Simulation summary

Calculations on La₂AsTe [R-3m, rhombohedral] with r2SCAN+SOC (remark: doubtful: it includes the strain energy of another functional's geometry) yield an E_f of -1.9 eV atom⁻¹.